Calculated properties

With rev-vdW-DF2//r2SCAN+rVV10, we obtain for WCl<sub>6</sub> adsorbed on hydroxylated m-HfO<sub>2</sub>(-111), 2.3 terminal + 2.3 bridging OH nm⁻² (coverage 0.76 per nm², reacted: split into WCl5 (on Hf and O) and Cl (on Hf), 1 W-Cl bond opened) (remark: not checked against measurements; other products may be lower) a reactive adsorption energy from the gas (negative if exothermic) of -2.72 eV.
With LAK on r2SCAN geometries, we obtain for an In atom (bonded to 6 O; 2.17 Å from the defect) at an O vacancy (charge 0; the missing O was bonded to 1 In and 3 Zn; nearest metals Zn at 1.8 Å, Zn at 1.8 Å, Zn at 1.8 Å, In at 2.2 Å and Zn at 3.1 Å) in non-crystalline In-Zn oxide of metal composition In:Zn = 1:3 (remark: such values missed their lab check, which had only other elements; a learned potential made the glass; includes a lasting rearrangement of the glass) a quadrupole coupling C_Q of ¹¹⁵In of -135 MHz.
With HSE, we obtain for As2 Nb1 Ni1 (Pnma, orthorhombic) (r2SCAN-optimized geometry with lattice parameters b < a < c) a ballistic conductance per area (across the (001) plane) of 0.253 ×10¹⁵ S/m², a ballistic conductance per area (across the (100) plane) of 0.302 ×10¹⁵ S/m², a ballistic conductance per area (across the (010) plane) of 0.304 ×10¹⁵ S/m², a ballistic conductance per area (across the (110) plane) of 0.302 ×10¹⁵ S/m², a ballistic conductance per area (across the (101) plane) of 0.300 ×10¹⁵ S/m² and a ballistic conductance per area (across the (011) plane) of 0.302 ×10¹⁵ S/m².
Calculations on the reaction 1/2 [RhCl(CO)2]2(g) + 1/4 [AlH(CH3)2]2(g) → Rh(s) + 1/2 Al(CH3)Cl2(g) + 2 CO(g) + 1/2 CH4(g) with optB88-vdW//rev-vdW-DF2 (remark: this method missed its lab check, putting depositions too far uphill) yield an electronic reaction energy of 0.32 eV, a reaction free energy with each gas at 1 bar (200 °C) of -1.25 eV, a reaction free energy with each gas at 1 bar (300 °C) of -1.56 eV and a reaction free energy with each gas at 1 bar (400 °C) of -1.86 eV.
With PBEsol ΔSCF on r2SCAN+rVV10 geometries, we obtain for a surface Co atom (bonded to 9 Co, and to Cl and Hf of the adsorbate; 0.1 Å above the adsorbate-free surface's top heavy atom; one of 2 alike) beside intact adsorbed HfCl4 on pristine cobalt (0001) substrate (coverage 1.19 × 10¹⁴ cm⁻²) (remark: its lab check passed, but had no case like this; about the mean of a spin-split line) a core-level Co 2p3/2 binding-energy shift (relative to the substrate's own line) of -0.18 eV.
With r²SCAN, we obtain for a nitrogen antisite on the gallium site in Ga1 N1 (net magnetization 0 μB (q = 0), 1 μB (q = -1), metastable geometry for q = 0) (remark: such energies were too low in their lab check) a vertical emission energy if radiative (electron capture at charge 0) of 0.08 eV, a vertical photoionization energy (electron release from charge -1) of 1.31 eV, a vertical emission energy if radiative (hole capture at charge -1) of 1.06 eV and a vertical photoionization energy (hole release from charge 0) of 2.28 eV.
Calculations on SiBr(ads) + H(ads) → HBr(ads) + Si(ads) on Si-terminated TaSi<sub>2</sub>(10-12) with rev-vdW-DF2 (remark: the surface itself rearranges; an earlier saddle may be higher) yield a Si-Br distance in the transition state (breaking bond) of 3.48 Å, a Br-H distance in the transition state (forming bond) of 1.65 Å, a magnitude of the transition state's imaginary frequency (rigid slab) of 138 cm-1, a net Bader charge on the adsorbate in the transition state of -0.46 e and a zero-point correction to the forward barrier of -0.10 eV.
Calculations on interstitial Mg in cubic BAs (F-43m) (charge +2, no free-carrier scattering, 1e20 defects/cm³) with HSE06 (partly with r2SCAN force constants) + T-matrix and Boltzmann transport (remark: the same calculation in r2SCAN missed its lab check on dopants that give free carriers; from a small supercell, whose images affect the defect strongly) yield a mean phonon-defect scattering rate (1.5 THz) of 0.12 ns⁻¹, a mean phonon-defect scattering rate (2 THz) of 0.41 ns⁻¹, a mean phonon-defect scattering rate (3 THz) of 2.8 ns⁻¹, a mean phonon-defect scattering rate (4 THz) of 16 ns⁻¹, a mean phonon-defect scattering rate (6 THz) of 93 ns⁻¹ and a mean phonon-defect scattering rate (8 THz) of 94 ns⁻¹.
With r2SCAN+rVV10, we obtain for SiCl4 adsorbed on α-cristobalite SiO2(101) with 4.9 single silanols per nm² (coverage 0.61 per nm², intact) a shortest nonbonded distance from adsorbate Cl to surface O of 3.23 Å and a largest change in Si-Cl bond length on adsorption of 0.003 Å.
Calculations on a vacant oxygen site in zircon-type HfSiO<sub>4</sub> (net magnetization 0 μB (q = 0), 1 μB (q = -1)) with HISS (remark: one charge is never the lowest (negative U); the carrier changes its orbital on the way; such barriers missed their lab check, and real ones can be far lower) yield a Marcus capture barrier (electron capture at charge 0) of 0.02 eV.
Calculations on rutile TiO2 with 2 B for Ti and 1 O vacancy in 16 formula units (lowest arrangement found, stress-free, space group P1, the ideal rutile cell's axes a ≤ b, single domain at 0 K and fixed strain) with LDA (remark: the same calculation in r2SCAN+rVV10 missed its lab check; the cell is polar, so this may be a frozen ferroelectric's response; undoped rutile TiO2 comes out much too soft) yield a mean static permittivity of 72.0, a static permittivity along a of 64.3, a static permittivity along b of 72.0 and a static permittivity along c of 79.9.
Calculations on vacancy-compensated Hf-doped zinc-blende AlN (Hf on 12.5% and vacancies on 4.17% of cation sites) (fully relaxed, single Al<sub>40</sub>Hf<sub>6</sub>N<sub>48</sub> SQS) with HSE06 on r2SCAN+rVV10 geometries (remark: this method missed its lab check) yield a calculated band gap (counting any defect levels) of 2.9 eV.
Calculations on a pair of neutral C and Pb atoms in vacuum (lowest-energy electronic solution found, classical scattering integral over the repulsive part of the pair potential, energy as E<sub>CM</sub>) with scalar-relativistic Hartree-Fock (remark: not checked against measurements) yield a momentum-transfer cross section (at 100 eV) of 3.05 Å², a momentum-transfer cross section (at 300 eV) of 1.77 Å², a momentum-transfer cross section (at 1000 eV) of 0.885 Å² and a momentum-transfer cross section (at 3000 eV) of 0.409 Å².
Calculations on Ti substituting for In at an intrinsic stacking fault (ISF) on (111) in As1 In1 (F-43m, cubic) (+1 charge state, referenced to the corresponding bulk site on the energetically favored side of the polar fault) with HSE06 on r2SCAN geometries (VASP) (remark: not checked against measurements; uncertain by about 0.005 eV from the potential step across the fault) yield a site energy (0.4 Å from the fault's middle towards the cation face, in hexagonal stacking) of -0.049 eV and a site energy (3.1 Å from the fault's middle towards the anion face, in hexagonal stacking) of -0.029 eV.
Calculations on the reaction N-H* + AlMe3 → N-AlMe2* + CH4 (first ligand exchange) on Si(100)-2×1 surface with one NH<sub>2</sub> and one H per dimer and all NH<sub>2</sub> groups aligned on one side of the row (simulation cell of area 1.18 nm²) with transition-state theory on HSE06-D3(BJ)//r2SCAN+rVV10 with a ωB97M-V cluster correction (remark: r2SCAN+rVV10 missed its lab check on barriers) yield a log10 of the rate of crossing the barrier in s⁻¹ (from the gas at 1 Torr, per free site, 300 °C) of 0.3, a log10 of the rate of crossing the barrier in s⁻¹ (from the gas at 1 Torr, per free site, 400 °C) of 0.1, a log10 of the rate constant of crossing the barrier in s⁻¹ (from the adsorbed state, 100 °C) of -3.1, a log10 of the rate constant of crossing the barrier in s⁻¹ (from the adsorbed state, 200 °C) of 0.3, a log10 of the rate constant of crossing the barrier in s⁻¹ (from the adsorbed state, 300 °C) of 2.5 and a log10 of the rate constant of crossing the barrier in s⁻¹ (from the adsorbed state, 400 °C) of 4.0.
Calculations on the ligand transfer F* + AlCl(CH3)2 → Cl* + AlF(CH3)2, which hands Cl to a top Al atom (originally bonded to 3 O and 3 F) on fluorinated α-Al2O3(0001), with 15.3 F per nm² (1.37 nm² cell) with r2SCAN+rVV10 (remark: this method missed its lab check on barriers; a surface atom is also pulled from its site; the product has a lower form) yield an overall barrier (largest rise from any state to a later one, desorption included) of 3.05 eV.
Calculations on the reaction Hf(NMe2)4 → Hf(NMe2)3* + NMe2* (Hf(NMe2)4 = tetrakis(dimethylamido)hafnium) at a full inhibitor layer of ethanol (bound by EtOH → C2H5O* + ½ H2; 5.9 per nm²) on bare Mo(110) (1.54 nm² cell, gas at 10 Pa) with transition-state theory on r2SCAN+rVV10 (remark: not checked against measurements; a product has no bond to the surface, and might desorb; the product can fall back, so it assumes a further step that takes 1 s; with estimated vibrations) yield a log10 of the net rate per site in s⁻¹, ignoring competing reactions (150 °C) of -35.9, a log10 of the net rate per site in s⁻¹, ignoring competing reactions (250 °C) of -32.7 and a log10 of the net rate per site in s⁻¹, ignoring competing reactions (350 °C) of -30.5.
With PBE0-D3(BJ), we obtain for gaseous TiEt4 a dipole moment of 0.06 D, a HOMO energy of -6.84 eV, a calculated HOMO-LUMO gap of 5.69 eV, a zero-point energy of 663.8 kJ/mol, a standard entropy at 298 K of 551 J/(mol K) and a harmonic wavenumber of the strongest infrared band of 3021 cm-1.
With ωB97M-V//ωB97X-D3(BJ), we obtain for the electron-attachment-induced cleavage of vapor-phase SFCl into neutral SCl and the atomic fluorine anion (remark: not checked against measurements) a thermochemical threshold energy at 0 K of 0.25 eV.
With r2SCAN + spin-orbit coupling, we obtain for Al1 Zr2 (I4/mcm, tetragonal) (remark: not checked against measurements) a squared Drude plasma energy (along a) of 11.4 eV² and a squared Drude plasma energy (along c) of 19.7 eV².
With r2SCAN ΔSCF, we obtain for a vacant oxygen site in hexagonal GeO<sub>2</sub> (charge 0, atom: Ge with 3 O at 1.77 to 1.78 Å and 1 Ge at 2.51 Å, 1.5 Å from the defect) (remark: such values missed their lab check) a core-level Ge 2p binding-energy shift (relative to the perfect crystal) of -0.31 eV, an initial-state part of the Ge 2p shift (relative to the perfect crystal) of 0.16 eV and a final-state (screening) part of the Ge 2p shift (relative to the perfect crystal) of -0.47 eV.
Calculations on an O atom (bonded to 5 Zn at 1.98 to 2.38 Å) in amorphous In-Zn oxide (In:Zn = 1:5) (defect-free, quenched sample 1) with r²SCAN (remark: such values missed their lab check; a learned potential made the glass) yield a quadrupole coupling C_Q of ¹⁷O of -1.97 MHz and a field-gradient asymmetry η of 0.71.
With PBEsol on rescaled r2SCAN geometries, we obtain for a free-standing 1.15 nm diameter [110] nanowire of NiAl (Pm-3m) (36 atoms per repeat, as Al18Ni18, 300 K, current along the wire) (remark: not checked against measurements; functionals differ widely on its moments; its moments gain little, and may vanish with more k-points) a ballistic conductance of 11.9 G₀, a ballistic conductance per cross-sectional area of 0.882 ×10¹⁵ S/m², a ratio to the bulk's ballistic conductance per area of 0.855 and a ratio to the bulk's conductivity (at the same constant relaxation time) of 0.444.
Calculations on a Zn atom (bonded to 4 O at 1.86 to 2.00 Å) in InGaZnO<sub>4</sub> in the amorphous state (defect-free quenched configuration #2) with LAK on r2SCAN geometries (remark: such values missed their lab check; a learned potential made the glass) yield a quadrupole coupling C_Q of ⁶⁷Zn of -22.4 MHz.
Calculations on the gas-phase dissociative electron attachment e⁻ + TaCl3(OMe) → TaCl3⁻ + OCH3 with ωB97M-V//ωB97X-D3(BJ) (remark: not checked against measurements; a ground state's spin is unsure) yield a thermochemical threshold energy at 0 K of 3.12 eV.
Calculations on a top Ga atom (originally bonded to 3 O) on clean (010) facet of β-Ga<sub>2</sub>O<sub>3</sub> (cell area 1.37 nm²) with r2SCAN+rVV10 (remark: the surface is metastable, as it has a lower form) yield a Bader charge of the Ga atom of 1.85 e and a length of the Ga atom's shortest bond to the surface of 1.73 Å.
With r²SCAN, we obtain for GaN (P63mc) with Se on 2.08% of the N sites (9.2×10²⁰ cm⁻³) (periodic array of neutral dopants, at the undoped r2SCAN lattice) (remark: not checked against measurements) a mean linear lattice strain if the cell were freed of 0.648 %, a lattice strain along c if the cell were freed of 0.755 %, a lattice strain perpendicular to c if the cell were freed of 0.594 %, a linear lattice strain per dopant density of 7.08 Å³ and a calculated change in the band gap from the dopants' lattice strain alone of -0.136 eV.
With LC-ωPBE-D3(BJ)/SMD//B3LYP-D4, we obtain for the aqueous cleavage of the Si-O bond of Si(OH)2-O in the ring Si(OH)2O(Si(OH)2O)3 (a cluster model of SiO2) by HF2⁻ (3 additional explicit water molecules, 1 M etchant, associative pathway, not the lowest path found) (remark: this method missed its lab check) a Gibbs energy barrier at 25 °C (largest rise from the reactants or any minimum reached first) of 57.3 kJ/mol.
With r2SCAN+rVV10//rev-vdW-DF2, we obtain for the reaction Ru(cyclo[C(CHCH3)CHCHCHCH])(EtCp)* → Ru(EtCp)* + cyclo[C(CHCH3)CHCHCHCH]* on Ru/Si-terminated CsCl-type RuSi(110) (remark: this method puts whole depositions too far uphill) a reaction energy (each species adsorbed separately) of -0.87 eV.
With LDA, we obtain for wurtzite AlN with Gd on 33.3% of the cation sites ((0001) film at +3% biaxial strain, one quasi-random Al32Gd16N48 cell, uniform polarization reversal through the layered hexagonal structure) (remark: the same calculation in r2SCAN+rVV10 missed its lab check; real films switch at far lower fields) an intrinsic coercive field from the path's steepest slope (forward) of 21.0 MV/cm and an intrinsic coercive field from the path's steepest slope (backward) of 21.4 MV/cm.
With GGA-PBEsol, we obtain for the N-terminated rock-salt TiN(111) / C11b MoSi2(110) junction (from bottom to top, interface supercell of 7:3 surface cells, strain no more than 0.6%, close-packed rows 19° off those of the crystal before) (remark: the same calculation in r2SCAN missed its lab check; an idealized interface) a work of adhesion (between the lower TiN and the upper MoSi2) of 3.15 J/m².
With r2SCAN+rVV10, we obtain for Ru(EtCp)2 adsorbed on bare NiSi(010), in the setting Pnma, whose b is the shortest axis (molecular adsorption, coverage 0.44 nm⁻²) (remark: not checked against measurements; the thin slab distorts; the surface is metastable, as it has a lower form) an adsorption energy (negative if bound) of -1.21 eV.